MgGa2SiAs4 (space group I-42m), light: sun, lifetime: 1, gap: HSE06, bands: semilocal
functional: HSE06, with r²SCAN's spin-orbit correction
computed band gap Eg in the photovoltaic cell: 1.54 eV

tetragonal Ba5TbTe3 (space group I4/mmm, no. 139)
functional: DFT (r2SCAN)
volumetric mass density: 4.69 g/cm³
energy relative to competing phases: 33 meV per atom
density of states at the Fermi energy: 0.43 per eV per atom

TlCuSiTe3 (space group P2221)
functional: DFT (r2SCAN)
ion-clamped dielectric constant (r²SCAN): 12.32

tetragonal Ta2ReSi(110) surface (space group P4_2/nbc, no. 133)
functional: DFT (r2SCAN)
E_surf: 2.42 J m-2

cubic Li3TiN2(100) surface (space group Ia-3, no. 206)
functional: DFT (r2SCAN)
remark: perhaps lowered by a distortion
E_surf: 0.66 J m-2

orthorhombic MgFeVO4 (space group Imma, no. 74)
functional: r²SCAN+U
ΔEf: -2.33 eV atom⁻¹

cubic Fe3Sn7 (space group Im-3m, no. 229)
functional: DFT (r2SCAN)
largest local moment: 2.57 Bohr magnetons
magnetisation μ0M: 0.00 T
unsigned degree of spin polarisation at EF: 0.00 %
E(lowest non-FM order) − E(FM): -30 meV per magnetic atom

Mg3NiFe2O4(BO3)2 (space group Pbam), transition: Curie
functional: HSE06 fit to orders
HSE06 Weiss constant from a fit to ordered spin states: 26 K

MnF4 (space group Cmce)
functional: r²SCAN+U
volumetric mass density: 3.72 g/cm³
energy relative to competing phases: 57 meV per atom

W3O5 (space group Pnma)
functional: DFT (r2SCAN)
volumetric mass density: 9.99 g/cm³
energy relative to competing phases: 97 meV per atom
cohesive energy per atom: 6.64 eV atom⁻¹

hexagonal TiVN2 (space group P6_3/mmc, no. 194)
functional: DFT (r2SCAN)
ΔEf: -1.52 eV atom⁻¹

orthorhombic RbBC7 (space group Ama2, no. 40)
functional: hybrid DFT (HSE06)
computed minimum direct energy gap: 0.66 eV

orthorhombic Rh2O3(150) surface (space group Immm, no. 71)
functional: DFT (r2SCAN)
E_surf: 1.35 J m-2

triclinic ZnNiFeGaO5 (space group P-1, no. 2)
functional: r²SCAN+U
ΔEf: -1.66 eV atom⁻¹

orthorhombic MoCo(112) surface (space group Cmme, no. 67)
functional: DFT (r2SCAN)
E_surf: 2.44 J m-2

monoclinic NiAs2S4 (space group C2/m, no. 12)
functional: r²SCAN+rVV10
volume per atom: 20.2 Å³ per atom